Calculated properties

* a-SiO$_{2}$ (4.1 OH/nm²), band of the Si-O stretch of O bonded to Hf and Si (one mode per cell) at the reacting site before the step O-H* + O-Hf(OH)3* → (O)2Hf(OH)2* + H2O (earlier: HfCl4 binds at O-H and loses Cl as HCl, then H2O replaces the grafted group's Cl with OH, releasing HCl (three times)), A$_{cell}$ = 1.5 nm²: PBEsol (remark: such values missed their lab check in r2SCAN+rVV10; one small patch, and a learned potential made the glass) harmonic normal-mode frequency 1080 cm⁻¹